With r2SCAN+rVV10, we obtain for a C atom (bonded to H and 2 C, and to 2 Mo of the surface) of intact adsorbed PhSH on pristine Mo(110) (surface coverage 0.89 nm⁻²) (remark: at best metastable, as a reacted form is lower) a C–H bond length of 1.10 angstrom, a d(C–C) of 1.46 angstrom, a d_min(C_ads–Mo_surf) of 2.46 angstrom, a longest C–Mo bond length to the surface of 2.48 angstrom and a height along the surface normal, measured from the adsorbate-free slab's topmost heavy atom of 2.0 angstrom. Calculations on an antiparallel bilayer of WS2 on MoS2 sliding from AbA BaB to AbA CbC stacking (site letters run upward, cations lowercase and anions uppercase, layers constrained to equal in-plane lattice constants) with rev-vdW-DF2 (remark: not checked against measurements; sensitive to the choice of valence shells) yield an interlayer binding energy for AbA BaB stacking of 22.59 meV/Å², a barrier to in-plane interlayer translation out of AbA BaB stacking of 23.25 meV per unit cell, an energy barrier per unit area for sliding out of AbA BaB stacking of 2.677 meV/Å², a sliding energy barrier from AbA CbC stacking of 5.40 meV per unit cell and an ideal interlayer shear strength for sliding from AbA BaB stacking of 599 MPa. Calculations on perovskite-phase CaHfO3 (pseudomorphic (111) layer, equibiaxial strain +2%, crystal symmetry P21/c) with GGA-PBEsol (remark: not checked against measurements) yield a computed band-gap energy of 4.41 eV. Calculations on a Ta_i center in 4H-silicon carbide with HSE yield a distance between Ta and its nearest neighbor C in the +4 charge state of 1.94 angstrom, a distance between Ta and its nearest neighbor C in the +3 charge state of 1.92 angstrom, a distance between Ta and its nearest neighbor C in the +2 charge state of 2.03 angstrom, a distance between Ta and its nearest neighbor C in the +1 charge state of 2.11 angstrom, a distance between Ta and its nearest neighbor C in the 0 charge state of 2.20 angstrom and a distance between Ta and its nearest neighbor C in the -1 charge state of 2.21 angstrom.